According to rev-vdW-DF2, solid C5H10Si (SMILES C#C[Si](C)(C)C) (molecular crystal, space group P21, 6 formula units per primitive cell) (remark: this method missed its lab check on differences between like compounds; melting and decomposition are ignored; this functional's sublimation energies depend on the pseudopotentials) has a vapour pressure at -100 °C expressed as log₁₀(p/Pa) of -1.5, a vapour pressure at -50 °C expressed as log₁₀(p/Pa) of 2.0, a vapour pressure at 0 °C expressed as log₁₀(p/Pa) of 4.1, a vapour pressure at 25 °C expressed as log₁₀(p/Pa) of 4.9 and a temperature for a sublimation pressure of 1 Torr of 226 K.
At the rev-vdW-DF2 level, solid Ga(BH4)(Me)2 (molecular crystal, space group P212121, 4 formula units per primitive cell) (remark: this method missed its lab check on differences between like compounds; melting and decomposition are ignored; this method overstates metal-organics' vapor pressures, on average over tenfold; this functional's sublimation energies depend on the pseudopotentials) shows a vapour pressure at -75 °C expressed as log₁₀(p/Pa) of -0.7, a vapour pressure at -25 °C expressed as log₁₀(p/Pa) of 2.4, a vapour pressure at 25 °C expressed as log₁₀(p/Pa) of 4.5 and a temperature for a sublimation pressure of 1 Torr of 242 K.
According to PBE0-D4//rev-vdW-DF2, solid Al2(OtBu)6 (molecular crystal, space group P-1, 1 formula unit per primitive cell, hypothetical packing copied from the In analogue, an ordered model of a disordered crystal) (remark: the same calculation in rev-vdW-DF2 missed its lab check on differences between like compounds; melting and decomposition are ignored; this method overstates metal-organics' vapor pressures, on average over tenfold) has a vapour pressure at 25 °C expressed as log₁₀(p/Pa) of -0.3, a vapour pressure at 100 °C expressed as log₁₀(p/Pa) of 3.5, a vapour pressure at 150 °C expressed as log₁₀(p/Pa) of 5.3, a vapour pressure at 200 °C expressed as log₁₀(p/Pa) of 6.7 and a temperature for a sublimation pressure of 1 Torr of 341 K.
According to r2SCAN+rVV10//rev-vdW-DF2, solid Fe(C7H7O)2 (C7H7O has SMILES CC([O-])=C1C=CC=C1) (molecular crystal, space group P21/c, 4 formula units per primitive cell) (remark: the same calculation in rev-vdW-DF2 missed its lab check on differences between like compounds; melting and decomposition are ignored) has a vapour pressure at 25 °C expressed as log₁₀(p/Pa) of -6.5, a vapour pressure at 125 °C expressed as log₁₀(p/Pa) of -0.6, a vapour pressure at 175 °C expressed as log₁₀(p/Pa) of 1.3, a vapour pressure at 225 °C expressed as log₁₀(p/Pa) of 2.9 and a temperature for a sublimation pressure of 1 Torr of 472 K.